First-principles data

According to r2SCAN+rVV10, Au2SnTe3 (C2/m) has an average QTAIM atomic volume of Au of 25.9 Å³, an average QTAIM atomic volume of Sn of 24.6 Å³ and an average QTAIM atomic volume of Te of 34.0 Å³.
According to DFT (r2SCAN), Ba1 Sr1 Zn2 (Pmc21, orthorhombic) has an average QTAIM atomic volume of Ba of 34.9 Å³, an average QTAIM atomic volume of Sr of 26.1 Å³ and an average QTAIM atomic volume of Zn of 36.2 Å³.
According to DFT (r2SCAN), Ho4 In20 Ni11 (C2/m, monoclinic) has an average QTAIM atomic volume of Ho of 17.1 Å³, an average QTAIM atomic volume of Ni of 15.7 Å³ and an average QTAIM atomic volume of In of 20.7 Å³.
At the r2SCAN+rVV10 level, LiPtI4 (P21/c) shows an average QTAIM atomic volume of Li of 3.9 Å³, an average QTAIM atomic volume of Pt of 19.9 Å³ and an average QTAIM atomic volume of I of 40.9 Å³.
At the r2SCAN+U level, F5 Fr3 O1 V1 (I4mm, tetragonal) shows an average QTAIM atomic volume of Fr of 39.0 Å³, an average QTAIM atomic volume of V of 6.9 Å³, an average QTAIM atomic volume of O of 17.5 Å³ and an average QTAIM atomic volume of F of 15.8 Å³.
According to DFT (r2SCAN), Ga2 Ir1 Li2 Rh1 Ti2 (P-4m2, tetragonal) has an average QTAIM atomic volume of Li of 3.1 Å³, an average QTAIM atomic volume of Ti of 11.0 Å³, an average QTAIM atomic volume of Rh of 23.9 Å³, an average QTAIM atomic volume of Ir of 26.5 Å³ and an average QTAIM atomic volume of Ga of 16.5 Å³.
According to DFT (r2SCAN), Ga6 In1 Mg5 (Immm, orthorhombic) has an average QTAIM atomic volume of Mg of 6.8 Å³, an average QTAIM atomic volume of In of 25.4 Å³ and an average QTAIM atomic volume of Ga of 28.1 Å³.
At the DFT (r2SCAN) level, Cu1 Ir1 Rh1 (P63mc, hexagonal) shows an average QTAIM atomic volume of Rh of 13.9 Å³, an average QTAIM atomic volume of Ir of 15.1 Å³ and an average QTAIM atomic volume of Cu of 11.0 Å³.
According to DFT (r2SCAN), CsCl-type CsAu has an average QTAIM atomic volume of Cs of 35.9 Å³ and an average QTAIM atomic volume of Au of 42.1 Å³.
At the r2SCAN+rVV10 level, CsCuAm2S4 (Cmcm) shows an average QTAIM atomic volume of Cs of 33.1 Å³, an average QTAIM atomic volume of Cu of 13.2 Å³, an average QTAIM atomic volume of Am of 20.5 Å³ and an average QTAIM atomic volume of S of 27.8 Å³.
At the DFT (r2SCAN) level, Ag2 In1 La2 (P4/mbm, tetragonal) shows an average QTAIM atomic volume of La of 24.4 Å³, an average QTAIM atomic volume of Ag of 26.9 Å³ and an average QTAIM atomic volume of In of 33.7 Å³.
According to DFT (r2SCAN), Sc7As3 (P63mc) has an average QTAIM atomic volume of Sc of 16.6 Å³ and an average QTAIM atomic volume of As of 31.2 Å³.
According to DFT (r2SCAN), As3 Cu6 Sr2 (P-62m, hexagonal) has an average QTAIM atomic volume of Sr of 19.5 Å³, an average QTAIM atomic volume of Cu of 14.9 Å³ and an average QTAIM atomic volume of As of 27.8 Å³.
According to DFT (r2SCAN), Ge1 Mn1 Y1 (P4/nmm, tetragonal) has an average QTAIM atomic volume of Y of 17.5 Å³, an average QTAIM atomic volume of Mn of 14.7 Å³ and an average QTAIM atomic volume of Ge of 27.9 Å³.
According to r2SCAN+U, MnRh2O4 (Fd-3m) has an average QTAIM atomic volume of Mn of 12.5 Å³, an average QTAIM atomic volume of Rh of 11.8 Å³ and an average QTAIM atomic volume of O of 11.1 Å³.
At the r2SCAN+rVV10 level, Al1 Cr2 Te4 (Fd-3m, cubic) shows an average QTAIM atomic volume of Al of 9.8 Å³, an average QTAIM atomic volume of Cr of 12.7 Å³ and an average QTAIM atomic volume of Te of 38.4 Å³.
At the DFT (r2SCAN) level, Au1 Ca1 Ga1 In1 (Cmc21, orthorhombic) shows an average QTAIM atomic volume of Ca of 14.1 Å³, an average QTAIM atomic volume of Au of 27.7 Å³, an average QTAIM atomic volume of In of 24.5 Å³ and an average QTAIM atomic volume of Ga of 20.1 Å³.
At the DFT (r2SCAN) level, La5ScIn6 (Immm) shows an average QTAIM atomic volume of La of 26.1 Å³, an average QTAIM atomic volume of Sc of 14.7 Å³ and an average QTAIM atomic volume of In of 34.5 Å³.
According to r2SCAN+rVV10, Ca1 O6 S2 (R3, rhombohedral) has an average QTAIM atomic volume of Ca of 12.8 Å³, an average QTAIM atomic volume of S of 5.6 Å³ and an average QTAIM atomic volume of O of 18.4 Å³.
According to DFT (r2SCAN), Cu1 Ga1 Si1 Ti1 (P4/nmm, tetragonal) has an average QTAIM atomic volume of Ti of 10.4 Å³, an average QTAIM atomic volume of Cu of 12.3 Å³, an average QTAIM atomic volume of Ga of 16.7 Å³ and an average QTAIM atomic volume of Si of 17.2 Å³.
According to DFT (r2SCAN), Si1 Sr4 Zn3 (Pmm2, orthorhombic) has an average QTAIM atomic volume of Sr of 24.0 Å³, an average QTAIM atomic volume of Zn of 36.5 Å³ and an average QTAIM atomic volume of Si of 39.5 Å³.
At the DFT (r2SCAN) level, Cu1 Pd4 W1 (Pmmm, orthorhombic) shows an average QTAIM atomic volume of W of 13.9 Å³, an average QTAIM atomic volume of Pd of 15.2 Å³ and an average QTAIM atomic volume of Cu of 11.8 Å³.
According to DFT (r2SCAN), Cs2 F10 H4 Ir1 (P21/c, monoclinic) has an average QTAIM atomic volume of Cs of 34.8 Å³, an average QTAIM atomic volume of Ir of 12.2 Å³, an average QTAIM atomic volume of H of 1.0 Å³ and an average QTAIM atomic volume of F of 16.5 Å³.
At the r2SCAN+rVV10 level, Ag1 Cd1 Rb1 Te2 (I-4m2, tetragonal) shows an average QTAIM atomic volume of Rb of 29.5 Å³, an average QTAIM atomic volume of Ag of 22.7 Å³, an average QTAIM atomic volume of Cd of 21.1 Å³ and an average QTAIM atomic volume of Te of 42.3 Å³.